Computed values

1. TiY2N2 (R-3m): r2SCAN meta-GGA formation energy -1.4 eV per atom
2. Li2Ni3F8 (P4332): r2SCAN+U formation energy -2.5 eV per atom
3. PdMn5S8 (C2/m): r2SCANh formation energy -0.9 eV per atom
4. LuB2C2 (P4/mbm): the Boltzmann equation for a metal (on r2SCAN's electron-phonon coupling, with PBEsol's spin-orbit correction) mean free path of electrons at 300 K in r2SCAN, with any correction for spin-orbit coupling 8.8 nm, phonon-limited resistivity at 300 K 19.55 μΩ cm, resistivity at 300 K of a square wire 8 nm wide in r2SCAN, with any correction for spin-orbit coupling 40.7 μΩ cm, Drude lifetime of the electrons at 300 K in r2SCAN, with any correction for spin-orbit coupling 9.0 fs, ratio of the highest to the lowest resistivity by direction in r2SCAN, with any correction for spin-orbit coupling 1.08, phonon-limited resistivity at 300 K along the best direction in r2SCAN, with any correction for spin-orbit coupling 19.09 μΩ cm
5. Ta6RhAu (Pm-3), compare: elements: DFT (PBEsol) band gap in PBEsol 0.00 eV
6. GaZn2CuS4 (I-4), temperature: 300: Boltzmann equation in the hybrid HSE06 mean lattice thermal conductivity in HSE06 at 300 K 14.56 W/(m K), lattice thermal conductivity in its worst direction at 300 K by the Boltzmann equation in HSE06 14.55 W/(m K), ratio of the best direction's lattice thermal conductivity to the worst's at 300 K by the Boltzmann equation in HSE06 1.00, mean width of the phonons, as a share of their frequency, at 300 K by the Boltzmann equation in HSE06 2.40 %, share of the lattice thermal conductivity that is tunnelling between modes at 300 K by the Boltzmann equation in HSE06 1.00 %
7. K2Cr4O13 (potassium tetrachromate) (Pc): r2SCAN+U density 2.72 g/cm³, energy above competing phases 40 meV/atom; vs measured: density = 2.66 g/cm³ (X-ray density, X-ray diffraction)
8. Ba3GaO5 (Pnma): r2SCAN meta-GGA formation energy -2.5 eV per atom
9. Mg2TeSe (R3m): AMSET without the carriers' screening of phonons (r2SCAN's bands fitted to HSE06's, with spin-orbit coupling) mobility of electrons at 600 K by AMSET 63 cm²/(V s), peak power factor with electrons at 600 K by AMSET 3.3 μW/(cm K²), Seebeck coefficient with 10¹⁹ electrons per cm³ at 600 K by AMSET -199 μV/K, peak figure of merit with electrons at 600 K for an assumed lattice 0.17, mobility of electrons at 600 K by AMSET along the second-best axis 63 cm²/(V s), rate at which polar phonons scatter electrons in the pure crystal at 600 K 118.2 per ps
10. Ti10Ge3As3 (P-62m), (10-10) surface: r2SCAN meta-GGA work function 4.4 eV
11. TaZr3Ca3LiO12 (P21): r2SCAN meta-GGA density 5.16 g/cm³, energy above competing phases 8 meV/atom, cohesive energy 6.78 eV/atom
12. SrZrF6 (strontium hexafluorozirconate) (Cmme), temperature: 300: Boltzmann equation in the hybrid HSE06 mean lattice thermal conductivity at 300 K by the Boltzmann equation in HSE06 2.09 W/(m K), lattice thermal conductivity in its worst direction at 300 K by the Boltzmann equation in HSE06 1.68 W/(m K), ratio of the best direction's lattice thermal conductivity to the worst's at 300 K by the Boltzmann equation in HSE06 1.55, mean width of the phonons, as a share of their frequency, at 300 K by the Boltzmann equation in HSE06 5.49 %, share of the lattice thermal conductivity that is tunnelling between modes at 300 K by the Boltzmann equation in HSE06 28.83 %
13. zircon-type YAsO4 (I41/amd): r2SCAN+rVV10 formation energy -2.7 eV per atom
14. Cu4PdSc (F-43m): r2SCAN meta-GGA magnetic moment 0.0 μB per atom
15. Ni2CrSe4 (C2/m): r2SCAN meta-GGA formation energy -0.5 eV per atom
16. Ir2InO6(11-1) surface (P21/m): r2SCAN meta-GGA surface energy 1.3 J/m²
17. HgMg3Te4 (P-43m): HSE06 hybrid DFT volume 34 Å³ per atom
18. PbBiO2I (Cmcm): r2SCAN meta-GGA formation energy -1.2 eV per atom
19. Gd2Ba3O7 (I4/mmm): r2SCAN meta-GGA (remark: the magnetic order is undecided) magnetic moment 1.0 μB per atom
20. LiBeBO3 (P21/c): PBE0, of the electrons alone, at long wavelengths birefringence 0.024, refractive index 1.633
21. InLaSrO4(010) surface (Pca21): r2SCAN meta-GGA surface energy 0.9 J/m²
22. CrThN2 (P4/mmm): r2SCAN meta-GGA density 9.84 g/cm³, energy above competing phases 51 meV/atom, cohesive energy 6.12 eV/atom, states at Fermi level 0.55 per eV per atom
23. GeMoO4 (I41md): r2SCANh (remark: the magnetic order is undecided) magnetic moment 0.3 μB per atom
24. LaZnAl3 (I4mm): r2SCAN meta-GGA formation energy -0.5 eV per atom
25. Os13Re3(011) surface (Amm2): r2SCAN meta-GGA surface energy 3.4 J/m²
26. HfSiO4 (I41/amd), temperature: 300, grain: 20, mass of: Hf, mass: 28.1: Boltzmann equation in the hybrid HSE06, with Hf's mass set to 28.1 mean lattice thermal conductivity at 300 K by the Boltzmann equation in HSE06, with one element's mass changed 31.66 W/(m K), lattice thermal conductivity in its best direction at 300 K by the Boltzmann equation in HSE06, with one element's mass changed 37.13 W/(m K), lattice thermal conductivity in its worst direction at 300 K by the Boltzmann equation in HSE06, with one element's mass changed 28.92 W/(m K), ratio of the best direction's lattice thermal conductivity to the worst's at 300 K by the Boltzmann equation in HSE06, with one element's mass changed 1.28, mean lattice thermal conductivity with one isotope of each element at 300 K by the Boltzmann equation in HSE06, with one element's mass changed 31.83 W/(m K), mean width of the phonons, as a share of their frequency, at 300 K by the Boltzmann equation in HSE06, with one element's mass changed 0.75 %
27. Ga2Fe8Si(40-3) surface (C2/m): r2SCAN meta-GGA surface energy 2.0 J/m²
28. Zn2Ge2As3P (C2): r2SCAN meta-GGA lattice thermal conductivity along a at 300 K by the Boltzmann equation in r2SCAN 18.57 W/(m K), lattice thermal conductivity along b at 300 K by the Boltzmann equation in r2SCAN 19.67 W/(m K), lattice thermal conductivity along c at 300 K by the Boltzmann equation in r2SCAN 18.89 W/(m K), free path beyond which half of the heat is carried at 300 K by the Boltzmann equation in r2SCAN 220.3 nm, mean lattice thermal conductivity with one isotope of each element at 300 K by the Boltzmann equation in r2SCAN 19.89 W/(m K), share of the heat-carrying phonons' scattering that is by four-phonon collisions at 300 K by the Boltzmann equation in r2SCAN 7.6 %
29. zinc-blende GeSi, temperature: 300, bands: hse06, doping: 19: Boltzmann transport at a constant relaxation time (r2SCAN's bands fitted to HSE06's, with spin-orbit coupling) Seebeck coefficient with 10¹⁹ holes per cm³ at 300 K from the bands alone 239.6 μV/K, conductivity mass with 10¹⁹ holes per cm³ at 300 K 0.32 mₑ, complexity factor with 10¹⁹ holes per cm³ at 300 K 2.7, peak power factor with holes at 300 K for 10 fs 8.8 μW/(cm K²), peak power factor with holes at 300 K for 10 fs along the best axis 8.8 μW/(cm K²), ratio of the best axis's peak power factor with holes at 300 K to the worst axis's at that doping 1.0
30. GaZn2CuTe4 (I-42m): HSE06+D3 computed least direct gap 1.91 eV, density 5.98 g/cm³, energy above competing phases 4 meV/atom
31. CuNb2O6 (Pbcn): r2SCAN+U with independent particles and r2SCAN+U's gap, at long wavelengths long-wave birefringence by independent particles 0.068, long-wave refractive index by independent particles 2.41
32. SnTi2La4O12 (R-3): a learned potential, harmonic, on a structure that the potential relaxed and DFT didn't lowest optical phonon at Γ (negative if imaginary) by a learned potential 79 cm⁻¹, highest phonon at Γ without the LO shift by a learned potential 762 cm⁻¹, lowest phonon among the waves that double the cell (negative if imaginary) by a learned potential 33 cm⁻¹, most imaginary phonon (negative, or 0 if there is none) by a learned potential 0 cm⁻¹, top of the phonon spectrum by a learned potential 768 cm⁻¹, mean phonon frequency by a learned potential 334 cm⁻¹